r²SCAN+rVV10 predicts that the (010) facet of orthorhombic ZnMg2O3 in Cmmm, orthorhombic (12.7 Å thick layer) has an E_vac − E_VBM of 4.53 eV.

HSE06 predicts that the (010) facet of monoclinic Ga3In2P2Sb3 in Cm, monoclinic (4.2 Å thick layer) has an E_vac − E_VBM of 5.44 eV.

HSEsol predicts that the (110) facet of tetragonal B2CS in I-42d, tetragonal (8.8 Å thick layer) has an E_vac − E_VBM of 5.55 eV.

HSEsol predicts that the (010) facet of monoclinic SnHgS in P21/m, monoclinic (6.0 Å thick layer) (remark: doubtful) has an E_vac − E_VBM of 5.17 eV.

LDA gives the (11-20) facet of trigonal Be2LiNaAs2 in P-3m1, trigonal (9.5 Å thick layer) an E_vac − E_VBM of 4.66 eV.

N12 predicts that the (110) facet of orthorhombic yttrium monoaluminate in Pmc21, orthorhombic (11.8 Å thick layer) has an E_vac − E_VBM of 5.85 eV.

EV93 predicts that the (101) surface of Tl2SeCl2Br4 in I4/m (11.6 Å film) has an E_vac − E_VBM of 6.24 eV.

PBEsol predicts that the (11-20) surface of Cd3Hg2SeTe4 in R3m (4.5 Å film) has an E_vac − E_VBM of 5.27 eV.